Computed values

grain-boundary diffusion of Mo along the (11-21)[1-100] symmetric tilt boundary of hcp Ru | GGA-PBEsol (remark: the same calculation in r2SCAN missed its lab check) | energy of substitutional Mo relative to the lowest-energy Mo configuration there: 0.00 eV | energy of the Mo_Ru–V_Ru pair relative to the most stable Mo state there: 1.95 eV
Mo in bcc W (lattice diffusion) | RPBE (remark: the same calculation in r2SCAN missed its lab check) | energy of substitutional Mo relative to the lowest-energy Mo configuration there: 0.00 eV | energy of the Mo_W–V_W pair relative to the most stable Mo state there: 3.16 eV